DFT results

## Te2Se (#160)
PET-MAD-S 1.6+D3(BJ) (machine-learned potential) results
minimum optical phonon frequency ω_min at the Γ point (imaginary modes negative): 78.24 1/cm
average κ_L at 300 K: 2.102 W/m·K
in-plane (⊥ c) lattice thermal conductivity at 300 K: 2.714 W/m·K
lattice thermal conductivity κ_L along c at 300 K: 0.877 W/m·K
mean κ_lat of the monoisotopic crystal at T = 300 K: 2.113 W/m·K

## hexagonal tungsten carbide (#187), +6.75% shear deformation between [0001] and [11-20]
PBEsol results
minimum optical phonon frequency ω_min at the Γ point (imaginary modes negative): 507.4 1/cm

## Cu4TiTeS3 (Cm)
PBEsol results
Hill-averaged shear modulus G_H: 37.71 GPa
modulus of elasticity (Hill average): 98.09 GPa
highest zone-center phonon frequency of the computed cell: 454.6 1/cm
Cu4TiS4–Cu4TiTe4 mixing energy (I-42m endmembers as reference): 17.22 meV per atom
ν (Hill average): 0.300
polycrystalline P-wave velocity: 4.962 km/s

## Mn2Pd3Cu (P4/mmm)
BEEF-vdW results
volume: 14.9 Å³ per atom

## CuAl (Pmmm), on the lattice of PtAl
HSE03 results
calculated band gap: 0.00 eV
observed: unstrained CuAl (C2/m): band gap 0 eV (metallic, no gap)

## LaBi2O4Cl (#123)
PET-OMat-S (machine-learned potential) results
volume: 18.4 Å³ per atom

## Be2Zn2SeS3 (#5)
r²SCAN results
average distance from the Be site to its 4 nearest neighbors: 2.153 angstrom

## Rb2AuH5 (#107)
PBEsol+D3 results
compression modulus: 16 GPa